Simulation summary

With LAK, we obtain for BaCuAs in P63/mmc (r2SCAN structure) (remark: without dispersion, so weakly bound layers or chains may lie too far apart; its Fermi surface is small, so slight doping could change this greatly; it has a gap, or nearly one, in some functional, so may be no metal) a product ρλ of resistivity and mean free path (constant mean free path, along a) of 342 ×10⁻¹⁶ Ω m², a product ρλ of resistivity and mean free path (constant mean free path, along c) of 678 ×10⁻¹⁶ Ω m² and a product ρλ of resistivity and mean free path (constant mean free path, from the conductivity's mean over directions) of 410 ×10⁻¹⁶ Ω m².
Calculations on La3Ni2B2N3 in I4/mmm (r2SCAN structure) with r2SCAN yield a product ρλ of resistivity and mean free path (constant mean free path, along a) of 11.5 ×10⁻¹⁶ Ω m², a product ρλ of resistivity and mean free path (constant mean free path, along c) of 35.5 ×10⁻¹⁶ Ω m² and a product ρλ of resistivity and mean free path (constant mean free path, from the conductivity's mean over directions) of 14.8 ×10⁻¹⁶ Ω m².
With HSE06, we obtain for BaPdSb2 in Cmcm (r2SCAN structure, axes a < c < b) (remark: without dispersion, so weakly bound layers or chains may lie too far apart) a product ρλ of resistivity and mean free path (constant mean free path, along a) of 27.1 ×10⁻¹⁶ Ω m², a product ρλ of resistivity and mean free path (constant mean free path, along b) of 73.3 ×10⁻¹⁶ Ω m², a product ρλ of resistivity and mean free path (constant mean free path, along c) of 20.0 ×10⁻¹⁶ Ω m² and a product ρλ of resistivity and mean free path (constant mean free path, from the conductivity's mean over directions) of 29.8 ×10⁻¹⁶ Ω m².
Calculations on Os in P63/mmc (r2SCAN structure) with LAK yield a product ρλ of resistivity and mean free path (constant mean free path, along a) of 6.82 ×10⁻¹⁶ Ω m², a product ρλ of resistivity and mean free path (constant mean free path, along c) of 4.40 ×10⁻¹⁶ Ω m² and a product ρλ of resistivity and mean free path (constant mean free path, from the conductivity's mean over directions) of 5.76 ×10⁻¹⁶ Ω m².
With r2SCAN + SOC, we obtain for Ti2Cd in I4/mmm (r2SCAN structure) a product ρλ of resistivity and mean free path (constant mean free path, along a) of 16.6 ×10⁻¹⁶ Ω m², a product ρλ of resistivity and mean free path (constant mean free path, along c) of 30.5 ×10⁻¹⁶ Ω m² and a product ρλ of resistivity and mean free path (constant mean free path, from the conductivity's mean over directions) of 19.6 ×10⁻¹⁶ Ω m².
With PBEsol, we obtain for YCuPb in P63mc (r2SCAN structure) a product ρλ of resistivity and mean free path (constant mean free path, along a) of 51.8 ×10⁻¹⁶ Ω m², a product ρλ of resistivity and mean free path (constant mean free path, along c) of 113 ×10⁻¹⁶ Ω m² and a product ρλ of resistivity and mean free path (constant mean free path, from the conductivity's mean over directions) of 63.2 ×10⁻¹⁶ Ω m².
With r2SCAN + SOC, we obtain for La3HfSb5 in P63/mcm (r2SCAN structure) (remark: without dispersion, so weakly bound layers or chains may lie too far apart) a product ρλ of resistivity and mean free path (constant mean free path, along a) of 92.0 ×10⁻¹⁶ Ω m², a product ρλ of resistivity and mean free path (constant mean free path, along c) of 21.1 ×10⁻¹⁶ Ω m² and a product ρλ of resistivity and mean free path (constant mean free path, from the conductivity's mean over directions) of 43.4 ×10⁻¹⁶ Ω m².
With RPBE, we obtain for B2 NiAl (remark: not checked against measurements) a product ρλ of resistivity and mean free path (constant mean free path) of 7.51 ×10⁻¹⁶ Ω m².
With r2SCAN + SOC, we obtain for Li2CdGe in Fm-3m (r2SCAN structure) (remark: the lattice has imaginary phonons at 295 K in one or more functionals) a product ρλ of resistivity and mean free path (constant mean free path) of 12.3 ×10⁻¹⁶ Ω m².
Calculations on Pt5AgSi in P4/mmm (r2SCAN structure) with LAK yield a product ρλ of resistivity and mean free path (constant mean free path, along a) of 8.80 ×10⁻¹⁶ Ω m², a product ρλ of resistivity and mean free path (constant mean free path, along c) of 7.95 ×10⁻¹⁶ Ω m² and a product ρλ of resistivity and mean free path (constant mean free path, from the conductivity's mean over directions) of 8.50 ×10⁻¹⁶ Ω m².
Calculations on V3Zn2N in P4132 (r2SCAN structure) with HSE06 (remark: this method found a gap on its coarse mesh, which may be false) yield a product ρλ of resistivity and mean free path (constant mean free path) of 52.8 ×10⁻¹⁶ Ω m².
Calculations on Ni5Sb2 in C2/m (r2SCAN structure, axes b < c < a) with PBEsol yield a product ρλ of resistivity and mean free path (constant mean free path, from the conductivity's mean over directions) of 10.1 ×10⁻¹⁶ Ω m².
Calculations on MgNi6Ge6 in P6/mmm (r2SCAN structure) with LAK yield a product ρλ of resistivity and mean free path (constant mean free path, along a) of 20.2 ×10⁻¹⁶ Ω m², a product ρλ of resistivity and mean free path (constant mean free path, along c) of 8.28 ×10⁻¹⁶ Ω m² and a product ρλ of resistivity and mean free path (constant mean free path, from the conductivity's mean over directions) of 13.7 ×10⁻¹⁶ Ω m².
Calculations on Ba5Ga5Pb in P-6m2 (r2SCAN structure) with r2SCAN + SOC yield a product ρλ of resistivity and mean free path (constant mean free path, along a) of 35.8 ×10⁻¹⁶ Ω m², a product ρλ of resistivity and mean free path (constant mean free path, along c) of 43.2 ×10⁻¹⁶ Ω m² and a product ρλ of resistivity and mean free path (constant mean free path, from the conductivity's mean over directions) of 38.0 ×10⁻¹⁶ Ω m².
With r2SCAN, we obtain for CaZn11 in I41/amd (r2SCAN structure) a product ρλ of resistivity and mean free path (constant mean free path, along a) of 21.7 ×10⁻¹⁶ Ω m², a product ρλ of resistivity and mean free path (constant mean free path, along c) of 26.0 ×10⁻¹⁶ Ω m² and a product ρλ of resistivity and mean free path (constant mean free path, from the conductivity's mean over directions) of 23.0 ×10⁻¹⁶ Ω m².
Calculations on ordered Mg0.5Cd0.5Ag in Fm-3m with LAK (remark: not checked against measurements) yield a product ρλ of resistivity and mean free path (constant mean free path) of 9.33 ×10⁻¹⁶ Ω m².